Calculated properties

Crystal & Space group & System & Theory & Result \\
\hline
TiVO$_4$ & No. 26 & under biaxial strain of +2% in the (001) plane, other dimensions fixed & GGA-PBE & density of states within about 0.4 eV of the Fermi energy 0.220 states/eV per atom; spin polarization P close to the Fermi level 78.46 %; highest spin moment of any atom 1.020 μB; ΔE vs. the undeformed cell 8.495 meV per atom; mean biaxial stress (tension positive) 4.685 GPa \\
CoRuSi$_2$ & No. 25 & same cell size and shape as CoNiSi$_2$ & GGA-PBE & density of states within about 0.2 eV of the Fermi energy 0.661 states/eV per atom; mean Fermi speed 2.670 10⁵ m/s; spin polarization P close to the Fermi level 2.70 %; highest spin moment of any atom 0.467 μB \\
CuTaS$_3$ & No. 62 & - & r²SCAN & longest S bond length in the first coordination shell 2.749 Å \\
Ga3AlAs3Sb & Cm & +1.8% shear strain between [010] and [100] & MACE-MPA-0 (machine-learned potential) & ΔE vs. the undeformed cell 0.534 meV per atom; tangential stress 0.382 GPa \\